defect chalcopyrite In2HgTe4 was studied in hybrid DFT (HSE06), where its calculated energy gap equals 1.30 eV. As measured, it has a band gap of 0.86 eV (defect chalcopyrite (uncertain), 298 K).
ZnCa7Ge16O40 (P1, triclinic) was studied in hybrid DFT (HSE06), where its calculated energy gap equals 4.48 eV.
Within hybrid DFT (HSE06), PbS (Pnma) is found to have a calculated energy gap of 1.69 eV. Measurements on PbS (cubic, Fm-3m) find a band gap of 0.41 eV (298 K).
Rh2CdSn (Fm-3m) was studied in DFT (r2SCAN), where its calculated energy gap equals 0.00 eV.
Ca3Zr2O7 (Cmc21) was studied in an optimally tuned hybrid with spin-orbit coupling, where its calculated energy gap equals 6.51 eV.
Within DFT (r2SCAN), Ag16Ga8Al8OSe31 (P1) is found to have a calculated energy gap of 1.16 eV.
La5TlSe8 (I-4, tetragonal) was studied in hybrid DFT (HSE06), where its calculated energy gap equals 1.89 eV.
MgAl2Se4 (I-4) was studied in hybrid DFT (HSE06), where its calculated energy gap equals 3.78 eV.